Simulation summary

rev-vdW-DF2 run on NbBr5(ads) → NbBr4(ads) + Br(ads) on NbSi2(10-12) (Si termination, I precoverage 5.2 nm⁻²), 1.53 nm² cell (remark: the saddle has no imaginary mode on a rigid slab; the surface itself rearranges; the layer rearranges into a higher form than its reference, and a lower one may exist) finished: length of the breaking Nb-Br bond in the transition state = 3.90 Å, net Bader charge of the adsorbate at the transition state = -1.33 e, E_ZPE(TS) − E_ZPE(IS) = 0.01 eV